First-principles data

Calculations on Cd substituting for Pb (6-fold site) in Rh3Pb2S2 (R-3m) (1 in 8) with optB86b-vdW yield a N(E) within ~0.4 eV of EF of 0.421 states/eV per atom.
With r2SCAN+rVV10, we obtain for a (100) slab of Hf2Ni2Sn (P4_2/mnm) (thickness t = 3.5 Å) a N(E) within ~0.4 eV of EF of 0.969 states/eV per atom.
With r²SCAN, we obtain for a neutral vacant O site in Yb2O2S (P-3m1) (cell size N_atoms = 30) (remark: doubtful) a N(E) within ~0.4 eV of EF of 4.246 states/eV per atom.
Calculations on Ti2MoPd (P4/mmm) with MS-PBEl yield a N(E) within ~0.4 eV of EF of 0.729 states/eV per atom.
Calculations on a neutral Zn-on-Rh antisite in RhNiZn2 (P4/mmm) (cell size N_atoms = 32) with r²SCAN yield a N(E) within ~0.4 eV of EF of 0.313 states/eV per atom.
Calculations on MgRh2NiC (P4/mmm) with HSE (remark: doubtful: the average over energy may be far from the value at the Fermi level itself, and can even change the other way) yield a N(E) within ~0.4 eV of EF of 0.151 states/eV per atom.
With GGA-PBEsol, we obtain for Sc4Ga3Si (Pmm2) a N(E) within ~0.4 eV of EF of 0.741 states/eV per atom.
With r2SCAN+D3(BJ), we obtain for a neutral Ag vacancy in Ag6InGa8 (R-3) (30-atom cell) a N(E) within ~0.4 eV of EF of 0.282 states/eV per atom.
Calculations on Li at the Cu position in MgCuO2 (Cmme) (substitution level 1/8) with vdW-DF-cx yield a N(E) within ~0.4 eV of EF of 0.249 states/eV per atom.
Calculations on Hg at the Ga position (4-fold site) in ScIr2Ga7 (Fmmm) (substitution level 1/21) with r²SCAN yield a N(E) within ~0.4 eV of EF of 0.410 states/eV per atom.
Calculations on Ti at the Bi position (site 2 of 2) in CuBi4Te7 (P-3m1) (substitution level 1/12) with HSE06+D3(BJ) yield a N(E) within ~0.4 eV of EF of 0.307 states/eV per atom.
With optPBE-vdW, we obtain for Mn6Fe2Co3Ge (Amm2) a N(E) within ~0.4 eV of EF of 0.934 states/eV per atom, a spin polarization ratio near the Fermi energy of 51.21 % and a largest local magnetic moment (spin contribution) of 2.588 μB.